r2SCAN predicts that ScAsO4 (space group P21/c) has a directionally averaged hole effective mass (harmonic mean) of 2.068 m_0 and a median energy of optical transitions of 9.046 eV. r²SCAN+rVV10 gives TaNaOCl4 (space group C2/m) (remark: doubtful) a directionally averaged hole effective mass (harmonic mean) of 2.723 m_0. HLE16 predicts that CuSrO4 (space group P-1) (remark: doubtful) has a directionally averaged hole effective mass (harmonic mean) of 3.954 m_0. r2SCAN gives TiVO4 (space group C2/m) (remark: doubtful) a directionally averaged hole effective mass (harmonic mean) of 4.117 m_0. r²SCAN+rVV10 gives MnSrCs2Br6 (space group P-3m1) (remark: doubtful) a directionally averaged hole effective mass (harmonic mean) of 1.929 m_0. r2SCAN gives a nanosheet of ordered W0.2Mo0.8S2 (space group Cm) (2 layers thick) a directionally averaged hole effective mass (harmonic mean) of 1.010 m_0. r2SCAN gives ordered In0.6Ga0.4P (space group C2) a directionally averaged hole effective mass (harmonic mean) of 0.197 m_0. r²SCAN+D3(BJ) predicts that a nanosheet of GeBiTe3 (space group P-31m) (1-layer slab) has a directionally averaged hole effective mass (harmonic mean) of 0.671 m_0. r2SCAN predicts that RuTiPb2O6 (space group Pm) (remark: doubtful: the gap is so narrow that the bands may be inverted) has a directionally averaged hole effective mass (harmonic mean) of 1.616 m_0. r2SCAN gives ordered Mg0.25Zn0.75Se0.75Te0.25 (space group P3m1) a directionally averaged hole effective mass (harmonic mean) of 0.329 m_0. r2SCAN predicts that AlBiV2O8 (space group P-1) (remark: doubtful) has a directionally averaged hole effective mass (harmonic mean) of 1.513 m_0. PBEsol predicts that ordered Ba0.5Ca0.5P (space group P-6m2) (remark: doubtful: the gap is so narrow that the bands may be inverted) has a directionally averaged hole effective mass (harmonic mean) of 0.675 m_0. SG4 gives a nanosheet of TaNaBr6 (space group C2/m) (2 layers thick) a directionally averaged hole effective mass (harmonic mean) of 2.425 m_0. r²SCAN+rVV10 predicts that a nanosheet of AlSiTe (space group R-3m) (1-layer slab) has a directionally averaged hole effective mass (harmonic mean) of 2.632 m_0. r2SCAN predicts that Ba4PBr5 (space group Immm) (remark: doubtful) has a directionally averaged hole effective mass (harmonic mean) of 2.821 m_0. HISS predicts that a nanosheet of NpO2F2 (space group R-3m) (1-layer slab) has a directionally averaged hole effective mass (harmonic mean) of 4.471 m_0 and a maximum spin magnetic moment on a single atom of 0.821 μB.